Calculated properties

Calculations on LaMg2Cu9 (P63/mmc) (r2SCAN structure) with HSE06 + Boltzmann transport with a constant mean free path (remark: not checked against measurements) yield a transverse ordinary magnetoresistance Δρ/ρ0 (three-axis mean, B × mean free path = 100 T·nm) of 11 %, a transverse ordinary magnetoresistance Δρ/ρ0 (three-axis mean, B × mean free path = 1000 T·nm) of 210 %, an orbital magnetoresistance with field parallel to current (average of three axes, B times mean free path = 100 T nm) of 3.7 % and an orbital magnetoresistance with field parallel to current (average of three axes, B times mean free path = 1000 T nm) of 39 %.